Calculated properties

Formula  Symmetry  Theory  Result
Ba2Au3P  Pmm2  r2SCAN meta-GGA  unscreened plasma energy of free electrons 3.47 eV; least unscreened plasma energy over polarisations 2.23 eV; sunlight absorbed by an opaque piece 58 %; daylight through a 10 nm film 40 %; width of hyperbolic range 0.00 eV; mean interband ε2 from 800 to 2500 nm 12
YTi2Al20  Fd-3m  r2SCAN meta-GGA  unscreened plasma energy of free electrons 3.02 eV; lowest plasmon 15.98 eV; plasmonic quality −ε1/ε2 at 633 nm 0.59; sunlight absorbed by an opaque piece 26 %; daylight through a 10 nm film 14 %; mean interband ε2 from 800 to 2500 nm 97
La4AgAu3  Pmm2  r2SCAN meta-GGA  unscreened plasma energy of free electrons 3.71 eV; least unscreened plasma energy over polarisations 3.46 eV; lowest plasmon 10.40 eV; plasmonic quality −ε1/ε2 at 633 nm 0.80; sunlight absorbed by an opaque piece 38 %; daylight through a 10 nm film 43 %
Ba2InGa  Amm2  r2SCAN meta-GGA  unscreened plasma energy of free electrons 1.64 eV; least unscreened plasma energy over polarisations 1.30 eV; lowest plasmon 9.21 eV; sunlight absorbed by an opaque piece 51 %; daylight through a 10 nm film 34 %; width of hyperbolic range 0.00 eV
La2YTe3  Immm  r2SCAN+rVV10  unscreened plasma energy of free electrons 4.77 eV; least unscreened plasma energy over polarisations 4.44 eV; lowest plasmon 10.47 eV; plasmonic quality −ε1/ε2 at 633 nm 0.15; sunlight absorbed by an opaque piece 50 %; daylight through a 10 nm film 73 %
Sc2PtAl3  P6_3/mmc  r2SCAN meta-GGA  unscreened plasma energy of free electrons 2.78 eV; least unscreened plasma energy over polarisations 2.23 eV; lowest plasmon 16.64 eV; sunlight absorbed by an opaque piece 45 %; daylight through a 10 nm film 25 %; width of hyperbolic range 0.00 eV
La2Mg4PdPt  Amm2  r2SCAN meta-GGA  unscreened plasma energy of free electrons 3.21 eV; least unscreened plasma energy over polarisations 2.17 eV; lowest plasmon 11.05 eV; plasmonic quality −ε1/ε2 at 633 nm 0.32; sunlight absorbed by an opaque piece 39 %; daylight through a 10 nm film 25 %
Ca2AgAu3Zn4  P-4m2  r2SCAN meta-GGA  unscreened plasma energy of free electrons 5.29 eV; least unscreened plasma energy over polarisations 4.25 eV; lowest plasmon 8.31 eV; plasmonic quality −ε1/ε2 at 633 nm 1.7; sunlight absorbed by an opaque piece 22 %; daylight through a 10 nm film 34 %